First-principles data

Formula  Symmetry  Case  Functional  Computed direct gap E_g,dir [eV]
ScPO4  I-4  +2.4% biaxial strain in the (001) plane, other dimensions held  HSEsol  6.664